harmonic transition-state theory on rev-vdW-DF2 run on the reaction CCHO* → CCO* + H* on Ru(10-15) (remark: this method missed its lab check on barriers) finished: log10 of the forward rate constant in s⁻¹ (200 °C) = 6.3, log10 of the forward rate constant in s⁻¹ (300 °C) = 7.6, log10 of the forward rate constant in s⁻¹ (400 °C) = 8.4, log10 of the backward rate constant in s⁻¹ (300 °C, per site at unit coverages) = 6.7
ωB97M-V//PBE0-D3(BJ) run on gas-phase reaction Te(CF3)Cl → TeCl + CF3 (remark: spin-orbit coupling is treated only roughly) finished: bond dissociation enthalpy at 298 K = 201.7 kJ/mol, Gibbs energy of reaction at 298 K and 1 bar = 155 kJ/mol, Gibbs energy of reaction at 500 K and 1 bar = 122 kJ/mol, Gibbs energy of reaction at 700 K and 1 bar = 90 kJ/mol
optB88-vdW//r²SCAN+rVV10 run on a-SiO2 (4.1 OH/nm²), MoO2Cl2 adsorbed on a full inhibitor layer of trimethoxy(propyl)silane (bound by Si(nPr)(OMe)3 + H* → SiC5H13O2* + CH4O; 2.8 per nm²), 1.45 nm² supercell (remark: not checked against measurements; one patch of a glass that a learned potential made; the slab has a lower form) finished: molecular adsorption energy (negative if bound) = -0.51 eV
DD-RSH-CAM + a hydrogenic model with r²SCAN's band mass run on alpha-GeSe, sodium replacing germanium (Na_Ge) (remark: this method missed its lab check) finished: transition level above valence band (0/-1) = 0.04 eV, transition level below conduction band (0/-1) = 1.24 eV
RPBE run on theta-CuGa2 (remark: not checked against measurements) finished: Fermi surface area summed over both spins = 31.7 Å⁻², mean Fermi velocity = 11.9 ×10⁵ m/s, density of states at the Fermi level = 0.285 states/(eV atom)
r²SCAN run on indium gallium oxide (amorphous, 1 In per 1 Ga), O atom (bonded to 2 In and 1 Ga; 3.29 Å from the defect) at an O vacancy (charge 0; the missing O was bonded to 3 In; nearest metals In at 1.8 Å, In at 2.0 Å, In at 2.0 Å, Ga at 3.2 Å and In at 3.6 Å) (remark: not checked against measurements; a learned potential made the glass; with the core hole its sign may differ) finished: initial-state O 1s binding-energy shift (relative to its element's mean in the defect-free film) = -0.38 eV, initial-state O 1s binding-energy shift (relative to the same atom without the defect) = 0.04 eV
rev-vdW-DF2//r²SCAN+rVV10 run on RuO4 adsorbed on bare bixbyite Y2O3(111), coverage 0.52 per nm², intact (remark: not checked against measurements; its spin isn't that in which it was relaxed; the gap nearly closes, so it's sensitive to the cell and method) finished: adsorption energy (negative if bound) = -1.41 eV
ωB97M-V/SMD//B3LYP-D4 with no outer waters run on ligand substitution [Co(H2O)6]³⁺ + HPO4²⁻ → [Co(HPO4)(H2O)5]⁺ + H2O in water, ligand, in any protonation state: phosphate (remark: this method missed its lab check; the method's mean absolute error on like measurements is 8.1 log units) finished: log10 of the binding constant at 25 °C = 26.3, standard Gibbs energy of reaction at 25 °C = -150.2 kJ/mol
LAK on r²SCAN geometries run on amorphous In-Ga-Zn-O (In:Ga:Zn = 3:1:2), O atom (bonded to 1 Ga and 3 Zn at 1.88 to 2.10 Å), no defects, quench #4 (remark: such values missed their lab check; a learned potential made the glass; the sign means little, as η is near 1) finished: quadrupole coupling C_Q of ¹⁷O = 3.05 MHz
optB88-vdW//rev-vdW-DF2 run on MoCl5 adsorbed on Mo(110) precovered with 10.7 O per nm², 1.12 nm² cell (remark: the same calculation in rev-vdW-DF2 missed its lab check on clean surfaces; the layer rearranges into a higher form than its reference, and a lower one may exist; it may split as it lands; an adsorbed state may be short-lived; the layer has a lower arrangement that the search missed) finished: change in adsorption energy from the clean surface (positive if weaker) = 3.46 eV
PBE0-D3(BJ)//ωB97X-D3(BJ) run on the gas-phase dissociative ionization e⁻ + B(NH2)3 → B(NH2)2⁺ + NH2 + 2 e⁻ (remark: not checked against measurements) finished: thermochemical threshold energy at 0 K = 11.08 eV
ωB97M-V/C-PCM//B3LYP-D4 run on HF2⁻-induced splitting of the Si–N bond of the water-solvated silicon nitride cluster Si(NH2)2F-NHSiH3, 1 M etchant, 4 more waters treated explicitly, associative channel (remark: this method missed its lab check; the change with temperature is unreliable; probably overstates the barrier, as another protonated group would leave first; another path, with a much lower barrier, may be taken instead; ωB97M-V's Si-N barriers are far below those from measured etch rates) finished: log10 of the Eyring rate per bond in s⁻¹ (80 °C, 1 mol/L of etchant) = 4.8